compound & space group & system & theory & remark & result \\
\hline
dissociation of adsorbed H$_2$O into adsorbed OH and H on Mo(111) & - & - & rev-vdW-DF2 & this method missed its lab check & activation barrier from the adsorbed reactant 0.47 eV; energy of the transition state relative to the gas-phase reactant -0.30 eV \\
bare Pt(111) surface & - & ordered monolayer of the thiol C11H24S (R-SH → RS* + ½ H2, R = undecyl) & rev-vdW-DF2 & this kind of calculation missed its lab check & packing density with the lowest energy per molecule (out of 3.75, 4.28 and 5) 3.75 molecules/nm² \\
gas-phase reaction [ZnMe(SMe)]2 → 2 ZnMe(SMe) & - & - & r2SCAN-D4//PBE0-D3(BJ) & not checked against measurements & dissociation enthalpy at 298 K 106.4 kJ/mol \\
wurtzite BeO containing 4.17 at.% magnesium relative to total cations & - & zero stress, single Be$_{46}$Mg$_2$O$_{48}$ SQS, monodomain state & r²SCAN & not checked against measurements & piezoelectric constant d33 1.2 pm/V; piezoelectric constant d31 -0.6 pm/V; piezoelectric constant d15 -0.5 pm/V; piezoelectric constant d33,f of a clamped film (along c) 0.92 pm/V \\
Ta guest atoms at the symmetric (20$\bar{2}$1)[1$\bar{2}$10] tilt boundary of hcp Ru & - & sitting substitutionally on Ru positions, solute excess counted as 1.39 solute atoms per nm² & r²SCAN & - & shortest Ta-Ru distance 2.69 Å; Bader charge of the Ta solute 1.41 e; expansion normal to the boundary, relative to the clean one 0.03 Å \\
amorphous InGaZnO_x (In/Ga/Zn molar ratio 1/3/2) & - & Ga atom (bonded to 4 O; 2.67 Å from the defect) at an O vacancy holding two H (charge 0; as two H on metals; the missing O was bonded to 2 Ga and 1 Zn; nearest metals Ga at 1.9 Å, Ga at 2.0 Å, Zn at 2.2 Å, Ga at 3.1 Å and Ga at 3.2 Å) & r²SCAN & not checked against measurements; a learned potential made the glass; with the core hole its sign may differ & initial-state Ga 1s binding-energy shift (relative to its element's mean in the defect-free film) -0.14 eV; initial-state Ga 1s binding-energy shift (relative to the same atom without the defect) -0.08 eV \\
isolated H⁰–Mn⁰ atom pair & - & lowest of the calculated electronic states & scalar-relativistic r2SCAN & - & highest occupied orbital energy (0.25 Å apart) -4.67 eV; highest occupied orbital energy (0.3 Å apart) -4.67 eV; highest occupied orbital energy (0.35 Å apart) -4.70 eV; highest occupied orbital energy (0.4 Å apart) -4.73 eV; highest occupied orbital energy (0.45 Å apart) -4.76 eV; highest occupied orbital energy (0.5 Å apart) -4.79 eV \\
wurtzite GaN & P63mc & Ru on Ga's site, net spin 3 μB at charge 0 and 4 μB at charge -1, in a metastable form at charge 0 & HISS & a lower electronic state was found; the spin is unsure; this method missed its lab check & transition level above valence band (0/-1) 2.60 eV; transition level below conduction band (0/-1) 1.46 eV \\
Mo(OH)Cl adsorbed on Mo/N-terminated β-Mo2N(001) & - & - & rev-vdW-DF2 & - & shortest bond from adsorbate Mo to surface Mo 2.29 Å; shortest bond from adsorbate Cl to surface Mo 2.52 Å; shortest bond from adsorbate O to surface Mo 2.15 Å; Mo-Cl bond length within the adsorbate 2.38 Å; Mo-O bond length within the adsorbate 2.04 Å; O-H bond length within the adsorbate 0.98 Å \\
gas-phase reaction SiCl2(CH3)2 → SiCl(CH2)(CH3) + HCl & - & - & r2SCAN-D4//PBE0-D3(BJ) & not checked against measurements & reaction enthalpy at 298 K 332.4 kJ/mol \\
m-HfO$_2$($\bar{1}$11) chlorinated to 9.2 Cl per nm² & - & reaction Hf(NMe3)* + 4 Cl* → Hf vacancy + HfCl4(NMe3)(g) at a top Hf atom (originally bonded to 4 O and 3 Cl), cell area 1.31 nm² & ωB97M-V//r2SCAN+rVV10 & not checked against measurements; includes the strain of a crowded layer; may include a rearrangement of the surface & desorption energy of the etch product 1.97 eV \\
Hf$_{0.5}$Zr$_{0.5}$O$_2$:Sc (6.25 cat%) in the monoclinic P21/c phase with compensating V_O on 1.56% of sites & - & in-plane cell vectors of the polar phase's (111) plane scaled by -2% biaxial strain, own orientation of lowest energy, one special quasi-random Hf$_{15}$Zr$_{15}$Sc$_2$O$_{63}$ cell & PBEsol & not checked against measurements; the monoclinic phase is strongly distorted & calculated band gap (counting any defect levels) 3.8 eV \\
amorphous InGaZnO4 & - & O atom (neighbours Ga at 1.87 Å (which has 4 O), Zn at 1.89 Å (4 O), Zn at 1.96 Å (4 O); 2.54 Å from the defect) at an O vacancy (charge 0; the missing O was bonded to 1 In and 3 Zn; nearest metals In at 1.6 Å, Zn at 1.8 Å, Zn at 2.2 Å, Zn at 2.6 Å and In at 3.2 Å) & HSE06 on r2SCAN geometries & such values missed their lab check; a learned potential made the glass & quadrupole coupling C_Q of ¹⁷O -4.47 MHz; field-gradient asymmetry η 0.74 \\
gas-phase electron-impact dissociative ionization e + BrF$_5$ → BrF$_4$⁺ + F + 2e & - & - & PBE0-D3(BJ)//ωB97X-D3(BJ) & not checked against measurements & thermochemical threshold energy at 0 K 13.18 eV \\
gas-phase dissociative electron attachment e⁻ + GeMe(OH) → GeMe + OH⁻ & - & - & ωB97M-V//ωB97X-D3(BJ) & not checked against measurements & thermochemical threshold energy at 0 K 2.67 eV \\
*AlH(CH$_3$)F → *AlH(CH$_3$) + *F on the Al/Ir-terminated IrAl(110) facet & - & - & harmonic transition-state theory on r2SCAN+rVV10//rev-vdW-DF2 & the same calculation in rev-vdW-DF2 missed its lab check on barriers; the saddle has no imaginary mode on a rigid slab & log10 of the reaction probability per collision from the gas (300 °C) 0.0 \\
a-Al$_2$O$_3$ with an OH site density of 7.2 sites/nm² & - & tetrakis(dimethylamido)molybdenum adsorbed on a full inhibitor layer of bis(dimethylamino)dimethylsilane (bound by SiMe2(NMe2)2 + H* → SiC4H12N* + C2H7N; 1.8 per nm²), less one molecule per cell,, supercell area of 1.11 nm² & transition-state theory on optB88-vdW//r2SCAN+rVV10 & not checked against measurements; its electronic state is in doubt; one patch of a glass that a learned potential made; the slab has a lower form; with estimated vibrations & Arrhenius activation energy of molecular desorption (250 °C) 1.51 eV; log10 of the rate constant of molecular desorption in s⁻¹ (150 °C) 5.1; log10 of the rate constant of molecular desorption in s⁻¹ (250 °C) 8.6; log10 of the rate constant of molecular desorption in s⁻¹ (350 °C) 10.9 \\
HgS$_2$Ta & R$\bar{3}$m & at the r2SCAN equilibrium geometry & HSE06 & without dispersion, so weakly bound layers or chains may lie too far apart; the lattice has imaginary phonons at 295 K in one or more functionals & product ρλ of resistivity and mean free path (constant mean free path, along a) 14.3 ×10⁻¹⁶ Ω m²; product ρλ of resistivity and mean free path (constant mean free path, along c) 158 ×10⁻¹⁶ Ω m²; product ρλ of resistivity and mean free path (constant mean free path, from the conductivity's mean over directions) 20.5 ×10⁻¹⁶ Ω m² \\
amorphous In-Ga-Zn oxide (In:Ga:Zn = 10:1:1) & - & Zn atom (bonded to 4 O; 3.79 Å from the defect) at an O vacancy (charge 0; the missing O was bonded to 2 In and 1 Ga; nearest metals In at 1.7 Å, In at 1.8 Å, Ga at 2.2 Å, In at 3.6 Å and Zn at 3.8 Å) & r²SCAN & not checked against measurements; a learned potential made the glass; it may ionize in a larger cell; with the core hole its sign may differ & initial-state Zn 1s binding-energy shift (relative to its element's mean in the defect-free film) -0.19 eV; initial-state Zn 1s binding-energy shift (relative to the same atom without the defect) 0.04 eV \\
gaseous Mo(NtBu)F & - & name: (tert-butylimido)fluoromolybdenum & ωB97X-D3(BJ) & - & Hirshfeld charge on the Mo atom 0.55 e; Hirshfeld charge on the tert-butylimido ligand -0.20 e; Hirshfeld charge on the F atom -0.35 e; Hirshfeld spin population on the Mo atom 3.07; Hirshfeld spin population on the tert-butylimido ligand -0.11; Hirshfeld spin population on the F atom 0.04 \\
Ru on the Si sublattice at the (011) twin in C54 TiSi$_2$ & - & solute coverage 3.53 nm⁻², axes a < b < c & LAK + Landauer transport & the same calculation in r2SCAN missed its lab check on pure metals' clean boundaries; may not be converged & specific resistance added to the clean boundary's 1.16 fΩ m²; specific resistance 1.98 fΩ m²; mean electron reflection probability 54.9 %; Landauer conductance per area 0.2777 ×10¹⁵ S/m² \\
gas-phase reaction Ir(MeCp)(chd) + NH3 → Ir(NH2)(chd) + MeCpH & - & chd: 1,3-cyclohexadiene & transition-state theory on ωB97M(2)//PBE0-D3(BJ) & not checked against measurements; the saddle lies below the separated products; the barrier from the reactants' complex may be much higher & log10 of the rate per molecule in s⁻¹ under 100 Pa of the co-reactant (200 °C) -17.4; log10 of the rate per molecule in s⁻¹ under 100 Pa of the co-reactant (300 °C) -14.0; log10 of the rate per molecule in s⁻¹ under 100 Pa of the co-reactant (400 °C) -11.6 \\
Al & Fm$\bar{3}$m & Cu-F complex (substitutional Cu and off-center substitutional F on two Al sites), 3.28 Å pair in a 108-site cell, parent sites 3.99 Å apart, 2 host atoms common to both first shells, F–Al coordination number 3 & r²SCAN & this method missed its lab check on indium's pairs in Cu and Ag; may include binding to the vacancy beside F; may not be converged with the k-mesh & binding energy (positive if they attract) 0.025 eV \\
substrate-free 1L-InSe with one adsorbed Pt atom & - & - & HSE06 & such values missed their lab check & transition level above valence band (+1/0) 0.13 eV; transition level below conduction band (+1/0) 2.14 eV; transition level relative to the vacuum level (+1/0) -6.30 eV; transition level above valence band (0/-1) 2.39 eV; transition level below conduction band (0/-1) -0.12 eV; transition level relative to the vacuum level (0/-1) -4.05 eV \\
wurtzite Al0.67Sc0.33N with Ga on 16.7% of the cation sites & - & (0001) film at +3% biaxial strain, one quasi-random Al24Sc16Ga8N48 cell, uniform polarization reversal through the layered hexagonal structure & HSE06 on r2SCAN+rVV10 geometries & not checked against measurements & switching barrier 108.6 meV per formula unit \\
the gas-phase dissociative ionization e⁻ + ZrCpMe2 → ZrCpMe⁺ + CH3 + 2 e⁻ & - & - & PBE0-D3(BJ)//ωB97X-D3(BJ) & not checked against measurements & thermochemical threshold energy at 0 K 8.63 eV \\
gaseous Nb(OEt)2 & - & name: diethoxoniobium & ωB97M-V without VV10//ωB97X-D3(BJ) & - & dipole moment 0.24 D \\
antipolar Pbca-ZrO$_2$ with 3.12% of the host cations replaced by magnesium and 1.56% of the oxygen sites left vacant to compensate & - & in-plane cell vectors of the polar phase's (001) plane scaled by -3% biaxial strain, own orientation of lowest energy, one special quasi-random Zr$_{31}$MgO$_{63}$ cell & HSE06 on r2SCAN+rVV10 geometries & not checked against measurements & highest filled level relative to the polar Pca21 film's (aligned at the anions) -0.18 eV; lowest empty level relative to the polar Pca21 film's (aligned at the anions) -0.09 eV \\
Si & Fd$\bar{3}$m & perfect 60° dislocation with an interstitial Fe at its core,, Burgers vector 1/2⟨110⟩, line along ⟨110⟩, glide plane (111), core structure: glide set, with a 5/7 ring and its core atoms paired along the line, one defect per 15.4 Å of line & HSE06 on r2SCAN geometries & the same calculation in r2SCAN missed its lab check & binding energy to the dislocation (positive if they attract, Fermi level 0.23 eV above the valence band) 0.18 eV; binding energy to the dislocation (positive if they attract, Fermi level 0.73 eV above the valence band) 0.26 eV \\
aqueous cleavage of the Si-H bond of Si(SiH3)(CH3)(OH)-H (a cluster model of silicon with carbon) by F⁻ & - & associative pathway, 3 additional explicit waters, etchant concentration 1 mol/L & r2SCAN-D4/SMD//B3LYP-D4 & this method missed its lab check & Gibbs energy barrier at 25 °C (largest rise from the reactants or any minimum reached first) 71.0 kJ/mol; log10 of the Eyring rate per bond in s⁻¹ (25 °C, 1 mol/L of etchant) 0.4 \\
organosilicate glass (SiCOH) with CH2 as a quarter of its bridges (modelled as Si32C16O48H32) & - & one H2O molecule, at one cell's bottleneck, in a ring of 7 Si and 7 O atoms, centred 2.32 Å from the nearest atom of the undisturbed glass, closest contact H to O 1.78 Å & r2SCAN+rVV10 & not checked against measurements; the glass is a bond-switching model & barrier to permeation (highest point of the easiest path through the glass, relative to the free gas) -0.14 eV; barrier to diffusion (highest point of the easiest path through the glass, relative to the lowest site) 0.46 eV; zero-point correction to the barrier to permeation 0.11 eV \\
OZn & P6$_3$mc & wurtzite phase, under pure shear stress on the (11$\bar{2}$2) plane in the [$\bar{1}$$\bar{1}$23] direction & PBEsol & - & true shear stress (at 21% shear strain) 7.32 GPa; true shear stress (at 24.5% shear strain) 7.45 GPa; true shear stress (at 26.2% shear strain) 7.30 GPa; true shear stress (at 28% shear strain) 6.97 GPa \\